Calculated properties

compound & symmetry & functional & result \\
\hline
actinium oxychloride (AcOCl) & No. 129 & r2SCAN & per-axis rms displacement of Ac atoms from equilibrium at 298 K 0.075 angstrom; per-axis rms displacement of O atoms from equilibrium at 298 K 0.086 angstrom; per-axis rms displacement of Cl atoms from equilibrium at 298 K 0.112 angstrom \\
alpha-Sr2CuB2O6 & - & r2SCAN & per-axis rms displacement of Sr atoms from equilibrium at 298 K 0.088 angstrom; per-axis rms displacement of Cu atoms from equilibrium at 298 K 0.080 angstrom; per-axis rms displacement of B atoms from equilibrium at 298 K 0.085 angstrom; per-axis rms displacement of O atoms from equilibrium at 298 K 0.099 angstrom \\
SmKHP3O10 & No. 2 & r2SCAN & per-axis rms displacement of K atoms from equilibrium at 298 K 0.170 angstrom; per-axis rms displacement of Sm atoms from equilibrium at 298 K 0.080 angstrom; per-axis rms displacement of H atoms from equilibrium at 298 K 0.163 angstrom; per-axis rms displacement of P atoms from equilibrium at 298 K 0.085 angstrom; per-axis rms displacement of O atoms from equilibrium at 298 K 0.110 angstrom \\
Na3SnSi3O9F & C2/m & r2SCAN & per-axis rms displacement of Na atoms from equilibrium at 298 K 0.127 angstrom; per-axis rms displacement of Sn atoms from equilibrium at 298 K 0.068 angstrom; per-axis rms displacement of Si atoms from equilibrium at 298 K 0.076 angstrom; per-axis rms displacement of O atoms from equilibrium at 298 K 0.103 angstrom; per-axis rms displacement of F atoms from equilibrium at 298 K 0.125 angstrom \\